{"formula": "InGaZnO4 in the amorphous phase", "case": "Ga atom (with a share of the trapped electrons; neighbours O at 1.84, 1.84 and 1.94 Å; nearest metal Ga at 2.60 Å; 2.92 Å from the defect) at an O vacancy holding one H (charge -1; as H on metal; the missing O was bonded to 1 In, 1 Ga and 1 Zn; nearest metals Zn at 2.0 Å, In at 2.1 Å, Ga at 2.2 Å, Ga at 2.6 Å and Ga at 2.9 Å)", "xc": "LAK on r²SCAN geometries", "remark": "such values missed their lab check; a learned potential made the glass; it may ionize in a larger cell; metals trap two of the electrons, and in HSE06 such forms are almost never as stable as charge +1", "quadrupole coupling C_Q of ⁷¹Ga [MHz]": 26.6, "field-gradient asymmetry η": 0.79}